Computed values

dissociation of adsorbed CH<sub>2</sub>CHC into adsorbed CHCHC and H on Mo/Si-terminated tetragonal MoSi<sub>2</sub>(110)
functional: rev-vdW-DF2
remark: not checked against measurements
surface reaction energy ΔE, each adsorbate in its own cell: 0.08 eV

amorphous Ta<sub>2</sub>O<sub>5</sub> surface with an OH density of 4.7 nm⁻², reaction aniline → NHPh* + H* (by N-H scission), 1.27 nm² supercell
functional: r²SCAN+rVV10
remark: not checked against measurements; one patch of a glass that a learned potential made; the slab has a lower form
reaction energy before product desorption, relative to the separated reactants: -0.54 eV

bare copper(111), reaction C2H5O* → C2H5* + O* at a full inhibitor layer of ethanol (bound by EtOH → C2H5O* + ½ H2; 4.7 per nm²), 1.48 nm² supercell
functional: rev-vdW-DF2//r²SCAN+rVV10
remark: r2SCAN+rVV10 missed its lab check on layers' densities and losses; the products may lie far above their lowest places
E<sub>rxn</sub>, adsorbed final state: 1.03 eV

AlBrCl_ad → AlCl_ad + Br_ad on Al-terminated γ-TiAl (110)
functional: RPBE//rev-vdW-DF2
remark: this method puts whole depositions too far uphill
surface reaction energy ΔE, each adsorbate in its own cell: 0.17 eV

amorphous HfO<sub>2</sub> surface with an OH density of 6.7 nm⁻², reaction [C6H5S]* + HfCp(NMe2)3 → NMe2* + [C6H5S]Hf(C5H5)(NMe2)2 (HfCp(NMe2)3 = (cyclopentadienyl)tris(dimethylamido)hafnium) at a full inhibitor layer of benzenethiol (bound by PhSH + OH* → C6H5S* + H2O; 4.2 per nm²), 1.19 nm² supercell
functional: ωB97M-V//r²SCAN+rVV10
remark: not checked against measurements; one patch of a glass that a learned potential made
reaction energy before product desorption, relative to the separated reactants: -0.77 eV
reaction energy including product desorption, relative to the separated reactants: 0.14 eV

SiI<sub>3</sub>* → SiI<sub>2</sub>* + I* on the Si-terminated NbSi<sub>2</sub>(10-12) surface
functional: optB88-vdW//rev-vdW-DF2
remark: not checked against measurements; the surface itself rearranges
surface reaction energy ΔE, each adsorbate in its own cell: -0.49 eV

surface reaction Al(CH<sub>3</sub>)<sub>2</sub>Cl* + CuCl* ⟶ Al(CH<sub>3</sub>)<sub>2</sub>Cl<sub>2</sub>* + Cu* on the Al-terminated (001) slab of θ-phase CuAl<sub>2</sub>
functional: RPBE//rev-vdW-DF2
remark: this method puts whole depositions too far uphill; the surface itself rearranges
surface reaction energy ΔE, each adsorbate in its own cell: 0.20 eV

otherwise H-covered Ge(111), reaction Cl* + H* → HCl(g) (recombinative desorption) at two neighbouring top atoms (Ge-Cl and Ge-H), 1.25 nm² cell
functional: rev-vdW-DF2//r²SCAN+rVV10
remark: not checked against measurements
ΔE to the non-interacting products (reaction energy): 1.95 eV

cleavage of CH<sub>3</sub>CH* into CH<sub>3</sub>* and CH* on PtSi(011) terminated by Si (axis convention b < a < c)
functional: RPBE//rev-vdW-DF2
remark: not checked against measurements; the surface itself rearranges
surface reaction energy ΔE, each adsorbate in its own cell: -0.08 eV

decomposition of surface-bound Al(CH<sub>3</sub>)<sub>2</sub>Br to surface-bound Al(CH<sub>3</sub>)<sub>2</sub> and bromine adatom on Mo(321)
functional: optB88-vdW//rev-vdW-DF2
remark: this method puts whole depositions too far uphill
surface reaction energy ΔE, each adsorbate in its own cell: -0.67 eV

bond cleavage in adsorbed AlH<sub>2</sub>(N(CH<sub>3</sub>)<sub>2</sub>) yielding the adsorbates AlH<sub>2</sub> and N(CH<sub>3</sub>)<sub>2</sub> on aluminum-terminated Al<sub>3</sub>Ti(110)
functional: rev-vdW-DF2
remark: this method puts whole depositions too far uphill
surface reaction energy ΔE, each adsorbate in its own cell: 0.29 eV

clean InN (10-10) facet, reaction Si (adatom) + In (top layer) → Si (top layer) + In (adatom) (an adatom's exchange into the top layer), 1.61 nm² surface cell
functional: r²SCAN+rVV10
remark: not checked against measurements; a carrier lies partly on the slab's underside
E<sub>rxn</sub>: -2.78 eV

dried amorphous SiO<sub>2</sub> surface exposing strained Si sites (free OH density 1.4 nm⁻²), reaction O-H* + B2H6 → O-B2H5* + H2, 1.45 nm² supercell
functional: ωB97M-V//r²SCAN+rVV10
remark: not checked against measurements; one patch of a glass that a learned potential made; other bonds change too; the slab has a lower form
reaction energy including product desorption, relative to the separated reactants: -0.56 eV

CH<sub>3</sub>Cl* → CH<sub>3</sub>* + Cl* on Si-terminated TiSi(210) (b < c < a)
functional: r²SCAN+rVV10//rev-vdW-DF2
remark: not checked against measurements
surface reaction energy ΔE, each adsorbate in its own cell: -1.23 eV

bare C54 TiSi<sub>2</sub>(001) surface, reaction MoF6 → MoF5* + F* (with further changes of bonds), 1.57 nm² supercell
functional: r²SCAN+rVV10
remark: not checked against measurements; other bonds change too; the slab has a lower form
reaction energy before product desorption, relative to the separated reactants: -5.34 eV

low-k organosilicate glass (SiCOH) with a 1:1 CH3:Si ratio (Si<sub>22</sub>C<sub>22</sub>O<sub>33</sub>H<sub>66</sub> supercell), reaction Si-CH3 + HCl → Si-Cl + CH4 of one molecule with one Si-CH3 bond, scission of a representative 1.84 Å bond, with 3 O and 1 C around the attacked silicon and 3 H and 1 Si around the leaving carbon, whose other bonds lie 109°, 112° and 112° from it
functional: r²SCAN+rVV10
remark: this method missed its lab check on reaction energies; the glass is a bond-switching model
reaction energy (relative to the gas-phase molecule and pristine glass, by-product in the gas phase, negative if exothermic): -1.09 eV

CH<sub>3</sub>C(CH<sub>2</sub>)NCCH<sub>2</sub>* → CH<sub>3</sub>C(CH)NCCH<sub>2</sub>* + H* on the Si-terminated CoSi<sub>2</sub>(111) surface
functional: rev-vdW-DF2
remark: not checked against measurements
surface reaction energy ΔE, each adsorbate in its own cell: -0.21 eV

decomposition of surface-bound CH<sub>2</sub>CHC(O)CHCHCHCH to surface-bound CH<sub>2</sub>CHC(O)CHCHCHC and hydrogen adatom on Ni(111)
functional: rev-vdW-DF2
remark: not checked against measurements; close to its periodic image, so may depend on the cell's size
surface reaction energy ΔE, each adsorbate in its own cell: -0.05 eV

reaction Ni(acac)* → Ni(CH3C(O)CHC(CH2)O)* + H* on Ni/Si-terminated NiSi(010) (axes b < a < c), acac: acetylacetonate
functional: rev-vdW-DF2
remark: this method puts whole depositions too far uphill
surface reaction energy ΔE, each adsorbate in its own cell: -0.44 eV

elementary step CH<sub>3</sub>CHC(O)CHCHCHC* + O* → CH<sub>2</sub>CHC(O)CHCHCHC* + OH* on Rh(111)
functional: rev-vdW-DF2
remark: not checked against measurements
surface reaction energy ΔE, each adsorbate in its own cell: 0.12 eV

CH<sub>2</sub>NH* dissociation into CH<sub>2</sub>* and NH* on the Hf/N-terminated HfN(100) surface
functional: rev-vdW-DF2
remark: not checked against measurements; the program warned about an electronic state
surface reaction energy ΔE, each adsorbate in its own cell: 0.54 eV

reaction Al(CH3CH(CH2)CH3)3Cl* + ScCp2* → Sc(CH3CH(CH2)CH3)Cp2* + Al(CH3CH(CH2)CH3)2Cl* on Al/Sc-terminated Al3Sc(111)
functional: rev-vdW-DF2
remark: this method puts whole depositions too far uphill; a pose with a barely broken bond is lower
surface reaction energy ΔE, each adsorbate in its own cell: -0.11 eV

reaction SiC* → C* + Si* on Ni-terminated δ-Ni2Si(100) (axes b < a < c)
functional: RPBE//rev-vdW-DF2
remark: not checked against measurements; the surface itself rearranges
surface reaction energy ΔE, each adsorbate in its own cell: -0.15 eV

AlH<sub>2</sub>(CH<sub>2</sub>CHCH<sub>2</sub>)* → AlH(CH<sub>2</sub>CHCH<sub>2</sub>)* + H* on Al/Ni-terminated NiAl(110)
functional: rev-vdW-DF2
remark: this method puts whole depositions too far uphill
surface reaction energy ΔE, each adsorbate in its own cell: -0.15 eV

bare cobalt(0001), reaction Mo(MeCp)(CO)2(NO) → O* + C8H7MoNO2* (Mo(MeCp)(CO)2(NO) = dicarbonyl(methylcyclopentadienyl)(nitrosyl)molybdenum), 0.84 nm² supercell
functional: optB88-vdW//r²SCAN+rVV10
remark: not checked against measurements; other bonds change too
annealed-surface reaction energy, separated reactants to adsorbed products: -5.09 eV

reaction Ti(HN(CH3)2)Cp(NH)* → TiCp(NH)* + HN(CH3)2* on N/Ti-terminated TiN(100)
functional: optB88-vdW//rev-vdW-DF2
remark: this method puts whole depositions too far uphill
surface reaction energy ΔE, each adsorbate in its own cell: -0.14 eV

the reaction Ni(iPr-dad)* → Ni* + iPr-dad* on Si-terminated NiSi2(111), iPr-dad: 1,4-diisopropyl-1,4-diazabutadiene
functional: RPBE//rev-vdW-DF2
remark: this method puts whole depositions too far uphill
surface reaction energy ΔE, each adsorbate in its own cell: -0.56 eV

elementary step CH<sub>2</sub>CHCO* + O* → CHCHCO* + OH* on Ru(0001)
functional: optB88-vdW//rev-vdW-DF2
remark: not checked against measurements
surface reaction energy ΔE, each adsorbate in its own cell: 0.38 eV

amorphous Si2N2O, reaction Si-N + HF → Si-F + H-N of one molecule with one Si-N bond, at one 1.75 Å bond picked as typical, with the attacked Si bonded to 1 O and 3 N, and the leaving N to 3 Si at angles of 87° and 134° to the bond
functional: r²SCAN on r²SCAN+rVV10 geometries
remark: the same calculation in r2SCAN+rVV10 missed its lab check on reaction energies; a learned potential made the glass; other bonds change too
reaction energy ΔE referenced to the isolated molecule and the bare glass, negative if favorable: 0.69 eV

SiClOCH<sub>3</sub>* → SiOCH<sub>3</sub>* + Cl* on the Si-terminated TaSi<sub>2</sub>(10-12) surface
functional: optB88-vdW//rev-vdW-DF2
remark: not checked against measurements
surface reaction energy ΔE, each adsorbate in its own cell: -0.37 eV

bare (111) facet of bixbyite-structured In<sub>2</sub>O<sub>3</sub>, ligand transfer O* + BBr3 → O-BBr2* + Br*, which hands Br to a top In atom (originally bonded to 5 O), 1.78 nm² surface cell
functional: rev-vdW-DF2//r²SCAN+rVV10
remark: not checked against measurements; the ligand ends on another atom
energy of reaction, separated reactants to product: -1.60 eV
product energy relative to the isolated reactants, at the most favourable site found: -3.04 eV

elementary step MoO(NH<sub>3</sub>)Cl<sub>2</sub>* → MoO(NH<sub>2</sub>)Cl<sub>2</sub>* + H* on β-Mo<sub>2</sub>N(001) (Mo/N termination)
functional: RPBE//rev-vdW-DF2
remark: this method puts whole depositions too far uphill
surface reaction energy ΔE, each adsorbate in its own cell: -0.79 eV